## Mg<sub>2</sub>Hf<sub>2</sub>SbAs (Cmcm), -1% biaxial strain in the (001) plane
DFT (PBEsol) results
DOS near E<sub>F</sub> (about ±0.4 eV): 0.423 states/eV per atom
E(ε) − E(0): 2.809 meV/atom
average of the two in-plane principal stresses (tension taken as positive): -2.147 GPa